First-principles data

Formula; System; Theory; Remark; ε(-1/-2) − E_VBM, a-In2O3 [eV]
interstitial O near the interface of amorphous HfO2 on amorphous In2O3; 2.9 Å into the amorphous In2O3 from interface 2, bonded to 1 Hf + 2 In at charge +1, bonded to 4 In at charge -2; DFT (r2SCAN); "one site in one model; a metastable level in HSE06; the glass itself may hold the carrier; not converged with the cell's size; its depth differs with its charge; the same calculation in HSE06 missed its lab check"; 0.80